Computed values

Q: What does r2SCAN meta-GGA give for CsCrVCl₆(11-20) (space group P312) (12.4 Å thick film)?
A: The surface energy is 0.31 J/m2.

Q: What does HSEsol give for a (001)-oriented film of strontium sulphide (approximately 15 Å thick, with Pb on the outermost Sr sites)?
A: The calculated band gap is 1.85 eV.

Task: estimate the DFT (PBEsol) result for Hᵢ× in U₂SbN₂ (space group I4/mmm) (simulation box of 25 atoms).
Answer: density of states within about 0.4 eV of the Fermi level 1.528 states/eV per atom, spin polarisation near the Fermi level 80.48 %, net spin moment of the cell 13.98 μB and largest spin moment on one atom 1.157 μB

Q: What does DFT (PBEsol) give for NiPtAl (space group Pnma)?
A: The energy of formation is -0.71 eV/atom.

Task: estimate the HSE06 hybrid DFT result for Mn_Ca in post-titanite CaGe₂O₅ (on 1 of 4 sublattice sites).
Answer: lattice constant a 7.328 Å, lattice constant b 8.212 Å, lattice constant c 5.702 Å, mean distance from the doped site to its 8 nearest neighbours 2.388 Å and change in volume per atom -1.224 %

Task: estimate the HSE06 hybrid DFT result for a neutral Ge-on-Si antisite (next to 4 Sn) in Sn5GeSi4 (space group Cm) (30-atom cell).
Answer: calculated widest gap near the Fermi level 0.808 eV and calculated gap between filled and empty levels 0.808 eV

Q: What does r2SCAN meta-GGA give for InCrO₂ (space group R-3m)?
A: The volume is 12.7 Å³/atom.

Q: What does B3LYP give for Mg_Ti in orthorhombic perovskite BTO (on 1 of 8 sublattice sites)?
A: The calculated widest gap near the Fermi level is 2.775 eV, the calculated gap between filled and empty levels is 1.682 eV and the largest spin moment on one atom is 0.762 μB.
When undoped BaTiO3 (tetragonal, P4mm) is measured, the band gap is 3.3 eV.

Task: estimate the r2SCAN meta-GGA result for strontium yttrium oxide (space group Cmcm).
Answer: mean electron mass 0.71 m_e

Task: estimate the r2SCAN meta-GGA result for CsAuSe₂S (space group C2/c).
Answer: mean electron mass 0.50 m_e

Task: estimate the r2SCAN meta-GGA result for NaGaSi (space group P6₃/mmc).
Answer: volume 22.6 Å³/atom

Task: estimate the PBEsol+SOC result for Zn substituting for Ni in ScNi4Au (space group F-43m) (25% Zn).
Answer: density of states within about 0.4 eV of the Fermi level 0.639 states/eV per atom